{"formula": "Pt2Te", "sg": "P63/mmc", "xc": "r2SCAN+rVV10", "magnetic moment per atom [μB per atom]": 0.0}
{"formula": "ilmenite-type KSbO3", "case": "(0001)-oriented surface", "xc": "r2SCAN+rVV10", "ionization energy [eV]": 4.2}
{"formula": "GaAl2P3", "sg": "Cc, monoclinic", "xc": "r2SCAN+rVV10", "volume [Å³ per atom]": 20}
{"formula": "rock salt BaTe", "sg": "Fm-3m, cubic", "xc": "AMSET without the carriers' screening of phonons (r2SCAN's bands fitted to HSE06's, with spin-orbit coupling)", "Fröhlich scattering fraction for holes in the impurity-free crystal at 900 K [%]": 97, "AMSET p-type PF_best/PF_worst at 900 K and the optimal doping for the best axis": 1.0, "p-type PF_max (AMSET, best axis, 900 K) [μW/(cm K²)]": 7.0, "hole conductivity σ_p from AMSET (10¹⁹ holes/cm³, 900 K) [S/cm]": 8, "AMSET-calculated mobility at 900 K for a hole concentration of 10¹⁹ cm⁻³ [cm²/Vs]": 5}
{"formula": "SmNi2As2", "sg": "I4/mmm, tetragonal", "xc": "r²SCAN", "remark": "4f moments left out", "magnetic moment per atom [μB per atom]": 0.0}
{"formula": "CuNbO3F", "sg": "P-1, triclinic", "case": "temperature: 300", "xc": "HSE", "remark": "without scattering by spins", "phonon thermal conductivity in the direction of highest conductivity at room temperature from HSE06 Boltzmann transport calculations [W/mK]": 7.15, "mean phonon thermal conductivity κ_ph at room temperature for isotopically pure material (Boltzmann transport, HSE06) [W/mK]": 5.43, "lattice thermal conductivity along the a axis at room temperature from the Boltzmann transport equation with HSE06 [W/mK]": 5.05, "κ_ph,b (300 K, HSE06 BTE) [W/mK]": 4.48, "κ_L,c (300 K, BTE, HSE06) [W/mK]": 6.02}
{"formula": "MgHgO2", "sg": "R-3m, rhombohedral", "case": "temperature: 300, mass of: Mg, mass: 175.0", "xc": "Boltzmann equation in r2SCAN, with Mg's mass set to 175", "off-diagonal share of the phonon thermal conductivity at room temperature from r2SCAN Boltzmann transport with one atomic species assigned a different mass [%]": 0.78, "r2SCAN BTE 4ph share of heat-carrying phonon scattering at room temperature with mass substitution on one element [%]": 11.8, "phonon mean free path at 50% cumulative lattice thermal conductivity at room temperature (BTE, r2SCAN, one element's mass changed) [nm]": 54.2, "κ_L along a at room temperature (BTE, r2SCAN, one element's mass modified) [W/mK]": 12.45, "phonon thermal conductivity along the b axis at room temperature from r²SCAN Boltzmann transport calculations with the mass of one atomic species modified [W/mK]": 12.45, "c-axis lattice thermal conductivity at room temperature from the Boltzmann transport equation in r2SCAN with the atomic mass of one element altered [W/mK]": 25.60}
{"formula": "SrMg4Tl2", "sg": "P4_2/mnm, tetragonal", "xc": "Meep, on r2SCAN", "extinction ratio of the wire grid at 193 nm [dB]": 0.7, "TM transmittance of the wire-grid polarizer at 193 nm [%]": 23}